With PBEsol, we obtain for an ordered alloy with In on 1 of 4 Ga sites in GaN [P63mc] (wurtzite structure, neutral Ga3InN4 cell of symmetry P3m1, In fills whole (0001) planes, in tension along [0001], other stresses relaxed) a true stress at 14.3% tensile strain of 31.1 GPa, a true stress at 15% tensile strain of 31.0 GPa, a true stress at 16.2% tensile strain of 30.3 GPa and a true stress at 17.5% tensile strain of 26.6 GPa. Calculations on Ru [Fm-3m] (under uniaxial tension along [100], all other stress components relaxed) with r2SCAN (remark: past the first instability in r2SCAN) yield a true stress at 22.5% tensile strain of 49.3 GPa, a true stress at 25% tensile strain of 49.1 GPa, a true stress at 27.5% tensile strain of 48.6 GPa and a true stress at 30% tensile strain of 47.9 GPa. Calculations on Ge [Fd-3m] (uniaxial tension along [111] superimposed on a constant hydrostatic pressure of 4 GPa, other stress components relaxed, stress and strain relative to the hydrostatic state) with r2SCAN yield a true stress at 1% tensile strain of 1.68 GPa, a true stress at 2.5% tensile strain of 4.19 GPa, a true stress at 5% tensile strain of 7.93 GPa, a true stress at 7.5% tensile strain of 11.2 GPa, a true stress at 10% tensile strain of 14.0 GPa and a true stress at 12.5% tensile strain of 16.1 GPa. With PBEsol, we obtain for TaN [P-6m2] (WC-type, [2-1-10] tension under a constant hydrostatic pressure of 8 GPa, other stress components relaxed, stress and strain relative to the hydrostatic state) a true stress at 1% tensile strain of 5.95 GPa, a true stress at 2.5% tensile strain of 14.4 GPa, a true stress at 5% tensile strain of 27.2 GPa, a true stress at 7.5% tensile strain of 38.1 GPa, a true stress at 10% tensile strain of 47.0 GPa and a true stress at 12.5% tensile strain of 54.2 GPa. Calculations on an ordered alloy with Ge substituting for 1 of 32 Si atoms in Si [Fd-3m] (neutral Si31Ge supercell, space group I-43m, uniaxial tension along [111], all other stress components relaxed) with RPBE yield a true stress at 1% tensile strain of 1.70 GPa, a true stress at 2.5% tensile strain of 4.15 GPa, a true stress at 5% tensile strain of 7.96 GPa, a true stress at 7.5% tensile strain of 11.3 GPa, a true stress at 10% tensile strain of 14.1 GPa and a true stress at 12.5% tensile strain of 16.3 GPa. Calculations on Cu [Fm-3m] (under uniaxial tension along [210], all other stress components relaxed) with RPBE yield a true stress at 1% tensile strain of 0.95 GPa, a true stress at 2.5% tensile strain of 2.34 GPa, a true stress at 5% tensile strain of 4.17 GPa, a true stress at 6.2% tensile strain of 4.69 GPa, a true stress at 7.5% tensile strain of 4.94 GPa and a true stress at 8.8% tensile strain of 4.89 GPa. With r2SCAN, we obtain for Au [Fm-3m] (under uniaxial tension along [111], all other stress components relaxed) (remark: past the first instability in r2SCAN) a true stress at 18.8% tensile strain of 7.40 GPa and a true stress at 20% tensile strain of 6.97 GPa. With PBEsol, we obtain for WSi2 [I4/mmm] (C11b-type structure, tensile axis [110], uniaxial stress state) (remark: past the first instability in r2SCAN) a true stress at 27.5% tensile strain of 43.0 GPa and a true stress at 30% tensile strain of 41.8 GPa. With RPBE, we obtain for LiTaO3 [R3c] (LiNbO3-type phase, uniaxially strained normal to (10-10), no Poisson relaxation) a true stress at 6.4% tensile strain of 6.77 GPa, a true stress at 6.8% tensile strain of 6.65 GPa, a true stress at 7.5% tensile strain of 6.52 GPa and a true stress at 9% tensile strain of 6.14 GPa. With RPBE, we obtain for an ordered alloy with Sc substituting for 1 of 8 In atoms in InP [F-43m] (neutral In7ScP8 supercell, space group F-43m, uniaxial tension along [111], all other stress components relaxed) a true stress at 15% tensile strain of 9.12 GPa, a true stress at 16.2% tensile strain of 9.09 GPa and a true stress at 17.5% tensile strain of 8.70 GPa. With RPBE, we obtain for C [Fd-3m] (under uniaxial tension along [210], all other stress components relaxed) a true stress at 1% tensile strain of 10.4 GPa, a true stress at 2.5% tensile strain of 25.2 GPa, a true stress at 5% tensile strain of 47.3 GPa, a true stress at 7.5% tensile strain of 66.4 GPa, a true stress at 10% tensile strain of 82.3 GPa and a true stress at 12.5% tensile strain of 95.2 GPa. Calculations on AlN [P63mc] (wurtzite phase, under uniaxial tensile stress in the [2-1-13] direction) with r2SCAN yield a true stress at 26.2% tensile strain of 46.7 GPa. Calculations on Ta [Im-3m] (in uniaxial strain normal to (110), lateral lattice held) with RPBE (remark: past the first instability in r2SCAN) yield a true stress at 27% tensile strain of 32.2 GPa, a true stress at 30% tensile strain of 32.6 GPa, a true stress at 33% tensile strain of 32.6 GPa, a true stress at 36% tensile strain of 32.3 GPa and a true stress at 39% tensile strain of 31.6 GPa. With r2SCAN, we obtain for NiSi [Pnma] (MnP-type structure, axes b < a < c, in tension along [101], other stresses relaxed) (remark: not well converged with the k-mesh, so an early peak may not be real; past the peak, where the crystal may have given way) a true stress at 4.1% tensile strain of 5.60 GPa. With r2SCAN, we obtain for MoSi2 [I4/mmm] (C11b lattice, tensile axis [100], 4 GPa isotropic pressure maintained, all other σ_ij relaxed, σ and ε taken from the pressurized state) (remark: past the first instability in r2SCAN) a true stress at 15% tensile strain of 41.4 GPa, a true stress at 16.2% tensile strain of 42.5 GPa, a true stress at 17.5% tensile strain of 41.3 GPa and a true stress at 20% tensile strain of 34.1 GPa. Calculations on HfO2 [P21/c] (baddeleyite structure, axes a < b < c, β = 100°, in uniaxial strain normal to (100), lateral lattice held) with r2SCAN (remark: past the peak, where the crystal may have given way; past the first instability in r2SCAN) yield a true stress at 12.8% tensile strain of 21.7 GPa.